Calculated properties

Compound & Space group & Method & Remark & Top optical phonon [cm-1] & experiment \\
\hline
BaSiS3 & C2/m, #12 & PBEsol & without LO-TO splitting & 579 & - \\
CsN3 & R-3m, #166 & PBEsol & without LO-TO splitting & 2131 & CsN3 (I4/mcm): highest zone-centre phonon 2022 cm⁻¹ (azide antisymmetric stretch (nu3), infrared active) \\